Simulation summary

monoclinic P21/c phase of ZrO₂ with 1.56% uncompensated vacancies on the O sublattice, fully relaxed Zr₃₂O₆₃ supercell by HSE06 on r2SCAN+rVV10 geometries (remark: not checked against measurements) -> total energy relative to the ferroelectric orthorhombic phase (Pca21) -55.9 meV per formula unit
wurtzite gallium mononitride, Na-on-Ga substitution (Na(Ga)), lowest-energy configuration for each charge state by DD-r2SCAN (remark: not checked against measurements) -> min eig(Pij), elastic dipole tensor, q = -1, EF − E_VBM = 0 (positive for expansion) 8.9 eV, median eigenvalue of Pij for q = -1 and EF = Ev (positive = lattice expansion) 11.2 eV, highest elastic dipole principal value for the defect with charge -1, Fermi level at the top of the valence band (expansion positive) 12.2 eV
Ru(0001) with adsorbed cyclo-C(CH₃)(O)CHCHCHCH by rev-vdW-DF2 -> nearest-neighbour O_ads–Ru_surf distance 1.96 Å, nearest-neighbour C_ads–Ru_surf distance 2.15 Å, r_max(C–C), adsorbate-internal bonds 1.54 Å, d_C–O of the adsorbed species 1.41 Å
amorphous mixed oxide of indium, gallium and zinc in the atomic proportions 1:4:1, O atom (bonded to 1 In and 2 Ga; to 1 In and 3 Ga without the defect; 3.30 Å from the defect) at interstitial H (charge +1; as a hydroxyl; nearest metals Ga at 2.5 Å, Ga at 2.5 Å, Ga at 2.7 Å, Ga at 2.7 Å and Ga at 2.8 Å) by HSE06 on r2SCAN geometries (remark: such values missed their lab check; a learned potential made the glass) -> oxygen-17 quadrupolar coupling C_Q 3.83 MHz